Simulation summary

## HfZrSe$_2$Te$_2$ (P-6m2, No. 187)
r2SCAN+rVV10 results
energy of formation: -1.10 eV/atom

## Tl$_3$SbS$_3$ (R3m, No. 160)
r2SCAN results
energy of formation: -0.45 eV/atom

## VNbWC$_3$ (I4mm, No. 107)
WC results
remark: doubtful: it includes the strain energy of another functional's geometry
energy of formation: -0.31 eV/atom

## Pb$_8$S$_3$SeTe$_4$ (R-3m, No. 166)
MS0 results
remark: doubtful: it includes the strain energy of another functional's geometry
energy of formation: -0.41 eV/atom

## TaNb$_2$ (Fd-3m, No. 227)
r2SCAN results
energy of formation: 0.11 eV/atom

## Zr$_2$AlO (P6$_3$/mmc, No. 194)
WC results
remark: doubtful: it includes the strain energy of another functional's geometry
energy of formation: -1.50 eV/atom

## Mg$_3$Hg$_2$ZnS$_6$ (P3m1, No. 156)
PET-MAD-S 1.6 (machine-learned potential) results
energy of formation: -1.06 eV/atom

## L21 InLaAg$_2$
PET-OMAD-S (machine-learned potential) results
energy of formation: -0.31 eV/atom

## Pb$_4$SnS$_3$Se$_2$ (Imm2, No. 44)
LDA results
energy of formation: -0.57 eV/atom

## cadmium germanium nitride (CdGeN$_2$) (I-42d, No. 122)
r2SCAN results
energy of formation: -0.10 eV/atom

## Zr$_4$GaSnN$_2$ (P-6m2, No. 187)
HSE06 results
remark: doubtful: it includes the strain energy of another functional's geometry
energy of formation: -1.23 eV/atom

## Y$_2$Rh$_2$PbSi (Imma, No. 74)
r2SCAN+SOC results
energy of formation: -0.83 eV/atom